DFT results

Within WC, rutile RuO$_2$ ((001)-plane biaxial strain: -2.25%, cell clamped out of plane) is found to have a density of states N(E) averaged over approximately E$_F$ ± 0.2 eV of 0.536 states/eV per atom.

Within HSE03+SOC, WNi$_2$Al$_3$ [No. 123] is found to have a density of states N(E) averaged over approximately E$_F$ ± 0.2 eV of 0.269 states/eV per atom.

Ru$_2$RhAl$_3$ [No. 65] (keeping the Ru$_2$NiAl$_3$ lattice) was studied in OFR2, where its density of states N(E) averaged over approximately E$_F$ ± 0.2 eV equals 0.595 states/eV per atom.

Ta$_2$Rh [No. 140] (keeping the Ta$_2$Co lattice) was studied in MS-PBEl, where its density of states N(E) averaged over approximately E$_F$ ± 0.2 eV equals 0.586 states/eV per atom.

Within r2SCAN+SOC, MnCo2Ge [Fm-3m] is found to have a density of states N(E) averaged over approximately E$_F$ ± 0.2 eV of 0.323 states/eV per atom, a largest local spin magnetic moment μ$_{spin}$ of 3.261 μB and a max. abs. orbital moment on a single atom of 0.021 μB. As measured, MnCo2Ge (Fm-3m) has an ordered moment of 3.6 μB (L21, for Mn).

Within LDA, TaAl$_2$ [No. 65] is found to have a density of states N(E) averaged over approximately E$_F$ ± 0.2 eV of 0.438 states/eV per atom.

ordered Hf$_{0.5}$Zr$_{1.5}$Au [No. 99] was studied in BEEF-vdW, where its density of states N(E) averaged over approximately E$_F$ ± 0.2 eV equals 0.529 states/eV per atom.

VNi2 [Immm] (on the lattice of MoNi2) was studied in PBEsol, where its density of states N(E) averaged over approximately E$_F$ ± 0.2 eV equals 0.963 states/eV per atom, its average electron speed at the Fermi level equals 3.165 10⁵ m/s, its intraband plasma frequency ω$_p$ (isotropic average) equals 5.034 eV and its direction-averaged ρλ equals 6.838 10⁻¹⁶ Ω m².